Calculated properties

Task: estimate the r2SCAN+rVV10//rev-vdW-DF2 result for hexagonal niobium disilicide (remark: not checked against measurements).
Answer: Gibbs formation energy at 200 °C, harmonic phonons -0.547 eV per atom, Gibbs formation energy at 300 °C, harmonic phonons -0.544 eV per atom and Gibbs formation energy at 400 °C, harmonic phonons -0.541 eV per atom

Q: What does RPBE//rev-vdW-DF2 give for Rh2Al9 (space group P21/c) (remark: not checked against measurements)?
A: The Gibbs formation energy at 200 °C, harmonic phonons is -0.480 eV per atom, the Gibbs formation energy at 300 °C, harmonic phonons is -0.478 eV per atom and the Gibbs formation energy at 400 °C, harmonic phonons is -0.476 eV per atom.

Q: What does rev-vdW-DF2 give for B2 ruthenium aluminide (remark: not checked against measurements)?
A: The Gibbs formation energy at 200 °C, harmonic phonons is -0.616 eV per atom, the Gibbs formation energy at 300 °C, harmonic phonons is -0.613 eV per atom and the Gibbs formation energy at 400 °C, harmonic phonons is -0.610 eV per atom.

Q: What does rev-vdW-DF2 give for rock-salt TiN (space group Fm-3m) (remark: not checked against measurements)?
A: The harmonic ΔG of formation from Ti(s) + N2(g) at 200 °C and 1 bar N2 is -1.674 eV per atom, the harmonic ΔG of formation from Ti(s) + N2(g) at 300 °C and 1 bar N2 is -1.625 eV per atom and the harmonic ΔG of formation from Ti(s) + N2(g) at 400 °C and 1 bar N2 is -1.577 eV per atom.

Task: estimate the r2SCAN+rVV10//rev-vdW-DF2 result for alpha2-trititanium aluminide (remark: not checked against measurements).
Answer: Gibbs formation energy at 200 °C, harmonic phonons -0.289 eV per atom, Gibbs formation energy at 300 °C, harmonic phonons -0.285 eV per atom and Gibbs formation energy at 400 °C, harmonic phonons -0.280 eV per atom

Task: estimate the r2SCAN+rVV10//rev-vdW-DF2 result for cementite-type Pd3P (remark: not checked against measurements; counts from a falsely ferromagnetic state of an element).
Answer: harmonic Gibbs free energy of formation at 200 °C from solid Pd and black phosphorus -0.527 eV per atom, harmonic Gibbs free energy of formation at 300 °C from solid Pd and black phosphorus -0.530 eV per atom and harmonic Gibbs free energy of formation at 400 °C from solid Pd and black phosphorus -0.534 eV per atom

Task: estimate the optB88-vdW//rev-vdW-DF2 result for pyrite-type platinum diphosphide (remark: not checked against measurements).
Answer: harmonic Gibbs free energy of formation at 200 °C from solid Pt and black phosphorus -0.644 eV per atom, harmonic Gibbs free energy of formation at 300 °C from solid Pt and black phosphorus -0.636 eV per atom and harmonic Gibbs free energy of formation at 400 °C from solid Pt and black phosphorus -0.627 eV per atom

Q: What does optB88-vdW//rev-vdW-DF2 give for beta-ditantalum nitride (remark: not checked against measurements)?
A: The harmonic ΔG of formation from Ta(s) + N2(g) at 200 °C and 1 bar N2 is -0.834 eV per atom, the harmonic ΔG of formation from Ta(s) + N2(g) at 300 °C and 1 bar N2 is -0.799 eV per atom and the harmonic ΔG of formation from Ta(s) + N2(g) at 400 °C and 1 bar N2 is -0.764 eV per atom.

Q: What does rev-vdW-DF2 give for Cr23C6-type Co23B6 (remark: not checked against measurements; a lower electronic state may exist)?
A: The Gibbs formation energy at 200 °C, harmonic phonons is -0.155 eV per atom, the Gibbs formation energy at 300 °C, harmonic phonons is -0.156 eV per atom and the Gibbs formation energy at 400 °C, harmonic phonons is -0.157 eV per atom.

Q: What does RPBE//rev-vdW-DF2 give for Pt5Al3 (space group Pbam, no. 55) (remark: not checked against measurements)?
A: The Gibbs formation energy at 200 °C, harmonic phonons is -0.892 eV per atom, the Gibbs formation energy at 300 °C, harmonic phonons is -0.891 eV per atom and the Gibbs formation energy at 400 °C, harmonic phonons is -0.891 eV per atom.

Task: estimate the optB88-vdW//rev-vdW-DF2 result for hafnium tetraiodide (HfI4) (space group C2/c, no. 15) (remark: not checked against measurements; has imaginary modes).
Answer: harmonic ΔG of formation from Hf(s) + I2(g) at 200 °C and 1 bar I2 -0.979 eV per atom, harmonic ΔG of formation from Hf(s) + I2(g) at 300 °C and 1 bar I2 -0.919 eV per atom and harmonic ΔG of formation from Hf(s) + I2(g) at 400 °C and 1 bar I2 -0.860 eV per atom

Q: What does RPBE//rev-vdW-DF2 give for Pd5Al3 (space group Pbam, no. 55) (remark: not checked against measurements; counts from a falsely ferromagnetic state of an element)?
A: The Gibbs formation energy at 200 °C, harmonic phonons is -0.824 eV per atom, the Gibbs formation energy at 300 °C, harmonic phonons is -0.824 eV per atom and the Gibbs formation energy at 400 °C, harmonic phonons is -0.824 eV per atom.

Q: What does RPBE//rev-vdW-DF2 give for nickel bromide (NiBr2) (space group R-3m, no. 166) (remark: not checked against measurements; open d shells are described poorly without a U)?
A: The harmonic ΔG of formation from Ni(s) + Br2(g) at 200 °C and 1 bar Br2 is -0.108 eV per atom, the harmonic ΔG of formation from Ni(s) + Br2(g) at 300 °C and 1 bar Br2 is -0.056 eV per atom and the harmonic ΔG of formation from Ni(s) + Br2(g) at 400 °C and 1 bar Br2 is -0.005 eV per atom.

Task: estimate the rev-vdW-DF2 result for Hf2Al (space group I4/mcm, no. 140) (remark: not checked against measurements).
Answer: Gibbs formation energy at 200 °C, harmonic phonons -0.243 eV per atom, Gibbs formation energy at 300 °C, harmonic phonons -0.240 eV per atom and Gibbs formation energy at 400 °C, harmonic phonons -0.237 eV per atom

Task: estimate the RPBE//rev-vdW-DF2 result for Ni2P (space group P-62m) (remark: not checked against measurements).
Answer: harmonic Gibbs free energy of formation at 200 °C from solid Ni and black phosphorus -0.476 eV per atom, harmonic Gibbs free energy of formation at 300 °C from solid Ni and black phosphorus -0.479 eV per atom and harmonic Gibbs free energy of formation at 400 °C from solid Ni and black phosphorus -0.482 eV per atom

Q: What does rev-vdW-DF2 give for Cu4O3 (space group Fddd, no. 70) (remark: not checked against measurements; open d shells are described poorly without a U)?
A: The harmonic ΔG of formation from Cu(s) + O2(g) at 200 °C and 1 bar O2 is -0.396 eV per atom, the harmonic ΔG of formation from Cu(s) + O2(g) at 300 °C and 1 bar O2 is -0.360 eV per atom and the harmonic ΔG of formation from Cu(s) + O2(g) at 400 °C and 1 bar O2 is -0.323 eV per atom.

Q: What does rev-vdW-DF2 give for orthorhombic dinickel silicide (remark: not checked against measurements)?
A: The Gibbs formation energy at 200 °C, harmonic phonons is -0.540 eV per atom, the Gibbs formation energy at 300 °C, harmonic phonons is -0.541 eV per atom and the Gibbs formation energy at 400 °C, harmonic phonons is -0.543 eV per atom.

Q: What does RPBE//rev-vdW-DF2 give for vanadium(II) bromide (VBr2) (space group C2/m, no. 12) (remark: not checked against measurements; open d shells are described poorly without a U)?
A: The harmonic ΔG of formation from V(s) + Br2(g) at 200 °C and 1 bar Br2 is -0.583 eV per atom, the harmonic ΔG of formation from V(s) + Br2(g) at 300 °C and 1 bar Br2 is -0.529 eV per atom and the harmonic ΔG of formation from V(s) + Br2(g) at 400 °C and 1 bar Br2 is -0.475 eV per atom.

Task: estimate the optB88-vdW//rev-vdW-DF2 result for palladium diphosphide (PdP2) (space group C2/c, no. 15) (remark: not checked against measurements; counts from a falsely ferromagnetic state of an element).
Answer: harmonic Gibbs free energy of formation at 200 °C from solid Pd and black phosphorus -0.412 eV per atom, harmonic Gibbs free energy of formation at 300 °C from solid Pd and black phosphorus -0.407 eV per atom and harmonic Gibbs free energy of formation at 400 °C from solid Pd and black phosphorus -0.403 eV per atom

Q: What does rev-vdW-DF2 give for Ru2B3 (space group P63/mmc, no. 194) (remark: not checked against measurements)?
A: The Gibbs formation energy at 200 °C, harmonic phonons is -0.331 eV per atom, the Gibbs formation energy at 300 °C, harmonic phonons is -0.330 eV per atom and the Gibbs formation energy at 400 °C, harmonic phonons is -0.330 eV per atom.

Q: What does RPBE//rev-vdW-DF2 give for W2C (space group Pbcn) (remark: not checked against measurements)?
A: The Gibbs formation energy at 200 °C, harmonic phonons is -0.038 eV per atom, the Gibbs formation energy at 300 °C, harmonic phonons is -0.040 eV per atom and the Gibbs formation energy at 400 °C, harmonic phonons is -0.043 eV per atom.

Task: estimate the rev-vdW-DF2 result for divanadium hydride (V2H) (space group C2/m, no. 12) (remark: not checked against measurements).
Answer: harmonic ΔG of formation from V(s) + H2(g) at 200 °C and 1 bar H2 -0.036 eV per atom, harmonic ΔG of formation from V(s) + H2(g) at 300 °C and 1 bar H2 -0.013 eV per atom and harmonic ΔG of formation from V(s) + H2(g) at 400 °C and 1 bar H2 0.010 eV per atom

Task: estimate the rev-vdW-DF2 result for vanadium(II) fluoride (VF2) (space group P42/mnm, no. 136) (remark: not checked against measurements; has imaginary modes; open d shells are described poorly without a U).
Answer: harmonic ΔG of formation from V(s) + F2(g) at 200 °C and 1 bar F2 -2.266 eV per atom, harmonic ΔG of formation from V(s) + F2(g) at 300 °C and 1 bar F2 -2.212 eV per atom and harmonic ΔG of formation from V(s) + F2(g) at 400 °C and 1 bar F2 -2.158 eV per atom

Q: What does rev-vdW-DF2 give for 3R-zirconium dichloride (space group R3m, no. 160) (remark: not checked against measurements)?
A: The harmonic ΔG of formation from Zr(s) + Cl2(g) at 200 °C and 1 bar Cl2 is -1.566 eV per atom, the harmonic ΔG of formation from Zr(s) + Cl2(g) at 300 °C and 1 bar Cl2 is -1.506 eV per atom and the harmonic ΔG of formation from Zr(s) + Cl2(g) at 400 °C and 1 bar Cl2 is -1.446 eV per atom.

Task: estimate the RPBE//rev-vdW-DF2 result for cubic hafnium(IV) nitride (space group I-43d, no. 220) (remark: not checked against measurements).
Answer: harmonic ΔG of formation from Hf(s) + N2(g) at 200 °C and 1 bar N2 -1.042 eV per atom, harmonic ΔG of formation from Hf(s) + N2(g) at 300 °C and 1 bar N2 -0.988 eV per atom and harmonic ΔG of formation from Hf(s) + N2(g) at 400 °C and 1 bar N2 -0.935 eV per atom

Q: What does rev-vdW-DF2 give for palladium(II) fluoride (PdF2) (space group Pbca, no. 61) (remark: not checked against measurements; counts from a falsely ferromagnetic state of an element; open d shells are described poorly without a U)?
A: The harmonic ΔG of formation from Pd(s) + F2(g) at 200 °C and 1 bar F2 is -0.888 eV per atom, the harmonic ΔG of formation from Pd(s) + F2(g) at 300 °C and 1 bar F2 is -0.836 eV per atom and the harmonic ΔG of formation from Pd(s) + F2(g) at 400 °C and 1 bar F2 is -0.785 eV per atom.

Q: What does r2SCAN+rVV10//rev-vdW-DF2 give for zirconium tetraiodide (ZrI4) (space group C2/c, no. 15) (remark: not checked against measurements; has imaginary modes)?
A: The harmonic ΔG of formation from Zr(s) + I2(g) at 200 °C and 1 bar I2 is -1.072 eV per atom, the harmonic ΔG of formation from Zr(s) + I2(g) at 300 °C and 1 bar I2 is -1.012 eV per atom and the harmonic ΔG of formation from Zr(s) + I2(g) at 400 °C and 1 bar I2 is -0.952 eV per atom.

Q: What does RPBE//rev-vdW-DF2 give for rhodium(III) iodide (RhI3) (space group C2/m, no. 12) (remark: not checked against measurements)?
A: The harmonic ΔG of formation from Rh(s) + I2(g) at 200 °C and 1 bar I2 is 0.067 eV per atom, the harmonic ΔG of formation from Rh(s) + I2(g) at 300 °C and 1 bar I2 is 0.129 eV per atom and the harmonic ΔG of formation from Rh(s) + I2(g) at 400 °C and 1 bar I2 is 0.190 eV per atom.

Task: estimate the RPBE//rev-vdW-DF2 result for rutile palladium dioxide (remark: not checked against measurements; counts from a falsely ferromagnetic state of an element; has imaginary modes; open d shells are described poorly without a U).
Answer: harmonic ΔG of formation from Pd(s) + O2(g) at 200 °C and 1 bar O2 0.172 eV per atom, harmonic ΔG of formation from Pd(s) + O2(g) at 300 °C and 1 bar O2 0.227 eV per atom and harmonic ΔG of formation from Pd(s) + O2(g) at 400 °C and 1 bar O2 0.281 eV per atom

Task: estimate the optB88-vdW//rev-vdW-DF2 result for Ta5N6 (space group P63/mcm, no. 193) (remark: not checked against measurements).
Answer: harmonic ΔG of formation from Ta(s) + N2(g) at 200 °C and 1 bar N2 -1.042 eV per atom, harmonic ΔG of formation from Ta(s) + N2(g) at 300 °C and 1 bar N2 -0.989 eV per atom and harmonic ΔG of formation from Ta(s) + N2(g) at 400 °C and 1 bar N2 -0.937 eV per atom

Q: What does rev-vdW-DF2 give for TiBr3 (space group R-3) (remark: not checked against measurements; has imaginary modes; open d shells are described poorly without a U)?
A: The harmonic ΔG of formation from Ti(s) + Br2(g) at 200 °C and 1 bar Br2 is -1.182 eV per atom, the harmonic ΔG of formation from Ti(s) + Br2(g) at 300 °C and 1 bar Br2 is -1.125 eV per atom and the harmonic ΔG of formation from Ti(s) + Br2(g) at 400 °C and 1 bar Br2 is -1.068 eV per atom.

Task: estimate the r2SCAN+rVV10//rev-vdW-DF2 result for rutile-type iridium oxide (remark: not checked against measurements).
Answer: harmonic ΔG of formation from Ir(s) + O2(g) at 200 °C and 1 bar O2 -0.659 eV per atom, harmonic ΔG of formation from Ir(s) + O2(g) at 300 °C and 1 bar O2 -0.593 eV per atom and harmonic ΔG of formation from Ir(s) + O2(g) at 400 °C and 1 bar O2 -0.528 eV per atom